Computed values

According to PET-OMat-S (machine-learned potential), Ga$_7$As$_5$Sb$_2$ [I$\bar{4}$m2, no. 119] has a bulk modulus of 55 GPa.
At the PET-MAD-S 1.6 (machine-learned potential) level, the Mg-Al-Sn compound Mg$_4$AlSn [P4/mmm, no. 123] shows a lowest zone-center optical phonon frequency (negative if imaginary) of 99.99 1/cm.
According to PBEsol+D3(BJ), SOI2 [P21/m] has a volume of 26.0 Å^3/atom.
According to r2SCAN-L, calcium silver copper silicide (CaAgCuSi$_2$) [I$\bar{4}$m2, no. 119] (P = 6 GPa) has a volume of 16.7 Å^3/atom.
According to HSE, AlGa$_3$N$_3$Sb [R3m, no. 160] has a density of states within about 0.2 eV of the Fermi energy of 0.140 states/eV per atom.
At the AM05 level, rubidium yttrium scandium selenide (Rb$_2$YScSe$_4$) [P2/m, no. 10] (+1.2% uniaxial deformation along [001]) shows an energy difference ΔE with respect to the unstrained lattice of 0.707 meV/atom and a σ$_{uniaxial}$ (tensile > 0) of 0.755 GPa.
According to rev-vdW-DF2, In4P3Sb [R3m] has a modulus of rigidity (Hill average) of 23.81 GPa, a Young's modulus (Voigt–Reuss–Hill average) of 62.00 GPa, an elastic stiffness constant C$_{11}$ of 87.80 GPa, an elastic stiffness constant C$_{12}$ of 37.62 GPa, an elastic stiffness constant C$_{13}$ of 30.08 GPa and an elastic stiffness constant C$_{33}$ of 98.19 GPa.
At the PET-OMat-S (machine-learned potential) level, scandium hafnium nitride (Sc$_2$HfN) [Immm, no. 71] (+2.4% isotropic strain within the (001) plane) shows a volume of 18.6 Å^3/atom.
At the r2SCAN+D4 level, ZnSr$_2$PAs [Cmc2$_1$, no. 36] shows a volume of 26.0 Å^3/atom.
According to GGA-PBEsol, half-Heusler NiZrGe [F$\bar{4}$3m, no. 216] (+3% isotropic strain within the (001) plane) has a lowest zone-center optical phonon frequency (negative if imaginary) of 189.4 1/cm, a mean κ$_{lat}$ (T = 300 K) of 15.43 W m-1 K-1, a κ$_L$ perpendicular to c at room temperature of 14.59 W m-1 K-1, a c-axis component of the lattice thermal conductivity tensor at room temperature of 17.12 W m-1 K-1 and a lattice thermal conductivity (κ$_{xx}$ + κ$_{yy}$ + κ$_{zz}$)/3 at room temperature with one isotope per element of 17.74 W m-1 K-1.
At the SevenNet-l3i5 (machine-learned potential) level, K$_2$SeCl$_4$ [I4/mmm, no. 139] (lattice fixed to that of K$_2$TeCl$_4$) (remark: without LO-TO splitting) shows a maximum zone-center phonon frequency (no LO-TO splitting) of 248 1/cm.
At the HSE level, CrB-type YSi [Cmcm, no. 63] shows a lowest zone-center optical phonon frequency (negative if imaginary) of 154.8 1/cm.
At the r²SCAN level, Sr$_4$SiGeO$_8$ [F222, no. 22] (shear strain of +2.25% between the [100] and [001] directions) (remark: without LO-TO splitting) shows a maximum zone-center phonon frequency (no LO-TO splitting) of 884 1/cm.
At the r2SCAN+rVV10 level, Al$_2$SeS [Cm, no. 8] shows an orientationally averaged effective hole mass (harmonic average) of 0.508 m0.
According to r2SCAN+D3(BJ), trigonal ordered CdS0.25Se0.25Te0.5 [P3m1, #156] has an orientationally averaged effective hole mass (harmonic average) of 0.258 m0.
According to GGA-PBEsol, tin silicide (SnSi$_3$) [P$\bar{3}$m1, no. 164] (+4.5% uniaxial deformation along [0001]) has a lowest zone-center optical phonon frequency (negative if imaginary) of 48.25 1/cm, a mean κ$_{lat}$ (T = 300 K) of 37.54 W m-1 K-1, a κ$_L$ perpendicular to c at room temperature of 44.39 W m-1 K-1, a c-axis component of the lattice thermal conductivity tensor at room temperature of 23.84 W m-1 K-1 and a lattice thermal conductivity (κ$_{xx}$ + κ$_{yy}$ + κ$_{zz}$)/3 at room temperature with one isotope per element of 42.54 W m-1 K-1.
According to r²SCAN, the Sr-Ag-Mg compound Sr$_2$AgMg [P4/mmm, no. 123] (lattice fixed to that of Sr$_2$AgZn) has a ρλ product along [001] of 12.42 10⁻¹⁶ Ω m².
According to GGA-PBEsol, CsSnCl3 [Pnma] has a bulk modulus of 17 GPa.
According to MACE-MPA-0 (machine-learned potential), the Hf-Ru-Fe compound Hf$_3$Ru$_2$Fe [P4/mmm, no. 123] has a volume of 16.5 Å^3/atom.
At the GGA-PBEsol level, LuBa$_2$O$_3$F [P4/nmm, no. 129] shows a m$_e$* of 0.68 m0.
At the GGA-PBEsol level, tetragonal SiS$_2$ [I$\bar{4}$2d, no. 122] shows a bulk modulus of 27 GPa.
According to r²SCAN, calcium ruthenium oxide (CaRuO$_4$) [I4$_1$/a, no. 88] (+0.5% isotropic strain within the (001) plane) (remark: without LO-TO splitting) has a maximum zone-center phonon frequency (no LO-TO splitting) of 832 1/cm.
According to r2SCAN+rVV10, lanthanum nickel ruthenium silicide (LaNiRuSi$_2$) [I$\bar{4}$m2, no. 119] (lattice fixed to that of LaNiRuGe$_2$) has a density of states within about 0.2 eV of the Fermi energy of 0.550 states/eV per atom.
At the r²SCAN level, LaYO3 [R-3] shows a volume of 16.0 Å^3/atom.
At the MACE-MPA-0 (machine-learned potential) level, the Au-Cu-Sn-Bi compound Au$_2$Cu$_2$SnBi [I4mm, no. 107] (remark: without LO-TO splitting) shows a maximum zone-center phonon frequency (no LO-TO splitting) of 162 1/cm.
According to GGA-PBEsol, magnesium tantalum antimonide (MgTaSb) [P4/nmm, no. 129] has a lowest zone-center optical phonon frequency (negative if imaginary) of 42.63 1/cm.
According to r²SCAN, potassium mercury indium bromide (KHgInBr$_6$) [P312, no. 149] has a volume of 35.1 Å^3/atom.
According to GGA-PBEsol, the Nb-Co-Al compound Nb$_3$Co$_2$Al$_3$ [P$\bar{6}$2m, no. 189] has a bulk modulus of 169 GPa.
At the HSE level, AgCl3 [R-3m] (remark: without LO-TO splitting) shows a maximum zone-center phonon frequency (no LO-TO splitting) of 295 1/cm.
According to r²SCAN, Sc3Zr3Ru3CuPt2 [Imm2] has a volume of 17.3 Å^3/atom.
At the GGA-PBEsol level, the V-In compound V$_2$In$_3$ [C2/m, no. 12] shows a ΔH$_f$ of 0.14 eV per atom.
According to LAK, MoFr$_2$OI$_5$ [I4mm, no. 107] (-3% uniaxial deformation along [110]) (remark: not the ground state) has a magnetic moment per atom of 0.11 μB/atom.